DFT results

When SiI₄(ads) on Mo₃Si(110) with Si termination is calculated with rev-vdW-DF2 (remark: some starts fell apart, so it may be short-lived), the minimum bond length from adsorbed-species iodine to surface molybdenum is 2.85 Å, the shortest bond from adsorbate Si to surface Si is 2.50 Å and the longest I-Si bond length in the adsorbate is 2.77 Å.
When EtI adsorbed on bare Mo(110) (molecularly adsorbed at 0.89 per nm²) is calculated with r2SCAN+rVV10 (remark: at best metastable, as a reacted form is lower in r2SCAN+rVV10), the min. d(I–Mo), adsorbate I to surface Mo is 2.79 Å, the largest I-C bond length change, adsorbed minus free molecule is 0.149 Å, the largest C-H bond length change, adsorbed minus free molecule is 0.019 Å and the largest adsorption-induced change in C-C bond length is -0.018 Å.